First-principles data

- Bi1 O4 Re1 [Cmcm], neutral carbon at an interstitial site (C(i)), 24-atom host supercell: TPSS (remark: doubtful: the average over energy may be far from the value at the Fermi level itself, and can even change the other way) DOS near EF (about ±0.4 eV) 0.148 states/eV per atom